When an O atom (neighbours Ga at 1.83 Å (which has 4 O), Zn at 2.00 Å (4 O), In at 2.05 Å (4 O)) in glassy InGaZnO4 (defect-free, quenched sample 7, rearranged to a lower form, 1 eV broadening, energy scale calibrated to ZnO's measured peak) is calculated with r2SCAN with a full core hole (remark: such values missed their lab check; a learned potential made the glass), the onset of the O K-edge absorption (where the cross-section reaches 0.25 Mb) is 531.73 eV, the centroid of the O K-edge absorption (over 528 to 548 eV) is 538.47 eV, the peak energy of the O K-edge absorption (1st of 3 peaks) is 534.4 eV, the peak energy of the O K-edge absorption (2nd of 3 peaks) is 536.4 eV and the peak energy of the O K-edge absorption (3rd of 3 peaks) is 544.9 eV.